DFT results

| Formula | Case | Method | Remark | Minimum B-O distance from the solute [Å] | Bader charge of the B solute [e] | Voronoi polyhedral volume of the B solute atom [Å^3] |
|---|---|---|---|---|---|---|
| B at the coincidence boundary between Ru (0001) and trigonal α-quartz SiO<sub>2</sub> (0001) terminated by O | lowest-energy site, one solute atom per 0.82 nm², 13:4 surface unit cell match, twist angle 13.9°, SiO<sub>2</sub> strain -0.9% and -0.9% | DFT (r2SCAN) | an idealized interface, with no sites tried inside the SiO2 | 1.36 | 1.59 | 8.9 |